Calculated properties

Cd3F2BrCl3 [#42] was studied in LAK (remark: doubtful: it includes the strain energy of another functional's geometry), where its E_mix (ref. Cd3F2Br4 and Cd3F2Cl4, both I4/mmm) equals -0.159 meV atom⁻¹.

Cd3F2Br3Cl [Fmm2] was studied in LAK (remark: doubtful: it includes the strain energy of another functional's geometry), where its E_mix (ref. Cd3F2Br4 and Cd3F2Cl4, both I4/mmm) equals 0.886 meV atom⁻¹.